{"formula": "a-In₂O₃", "case": "reaction In-O + NH3 → In-NH2 + H-O of one molecule with one In-O bond, at the saddle point for a chosen 2.15 Å In–O bond whose attacked In is bonded to 5 O and whose leaving O is bonded to 4 In at 99°, 102° and 107° to it", "xc": "r2SCAN+rVV10", "remark": "a learned potential made the glass; other bonds change too; the attacked bond doesn't fully break", "Bader charge of the attacked In [e]": 1.91, "Bader charge of the leaving O [e]": -1.28, "Bader charge of the molecule's N [e]": -1.38, "Bader charge of the transferred H [e]": 0.58}
{"formula": "amorphous InGaZnO4", "case": "reaction In-O + H2 → In-H + H-O of one molecule with one In-O bond, at one 2.26 Å bond picked as typical, with the attacked In bonded to 6 O, and the leaving O to 2 Zn and 2 In at angles of 90°, 99° and 132° to the bond, before the molecule comes", "xc": "r2SCAN+rVV10", "remark": "a learned potential made the glass", "Bader charge of the attacked In [e]": 1.92, "Bader charge of the leaving O [e]": -1.27}